Calculated properties

Q: What does r²SCAN give for a neutral Te-on-Sn antisite (TeSn) (site 1 of 3) in Sn4S5Te3 (Cm) (24-atom cell)?
A: The DOS near EF (about ±0.4 eV) is 0.168 states/eV per atom.

Task: estimate the LAK result for a C atom occupying a N lattice site (CN) (site 2 of 4) in Ge3Si3N8 (C2) (1 in 16) (remark: doubtful).
Answer: computed widest DOS gap near the Fermi level EF 1.927 eV

Task: estimate the PBEsol result for F substituting for N in rock-salt HfN (Fm-3m) (1 in 16).
Answer: substitution energy 1.4 eV

Q: What does PBE give for a neutral Nb vacancy in L12 NbCo3 (Pm-3m) (32-atom cell, Co-rich) (remark: doubtful: it includes the strain energy of another functional's geometry)?
A: The ΔEf is 2.7 eV.

Task: estimate the HSE06@PBE result for a 2D form of In2SeS (R3m) (1 layer) (remark: doubtful).
Answer: ionization potential (IP) 6.8 eV

Q: What does PET-OMat-S (machine-learned potential) give for W3Ge2Si4 (Fmm2)?
A: The isotropic shear modulus μ (Hill approximation) is 144.2 GPa, the VRH Young's modulus is 348.1 GPa, the Poisson's ratio (Hill) is 0.207, the polycrystalline P-wave velocity is 6.099 km/s, the speed of sound (shear waves, polycrystal) is 3.708 km/s and the Debye temperature ΘD from the average sound velocity is 503.2 K.

Q: What does WC give for a sheet of Fe2SeS (remark: doubtful: the cell and its end members may not have kept one structure)?
A: The E_mix (reference: FeS and FeSe sheets of the same type) is -4.917 meV atom⁻¹.

Task: estimate the PBE result for MgZn2O3 (010) (Imm2) (9.8 Å film).
Answer: electron affinity 4.4 eV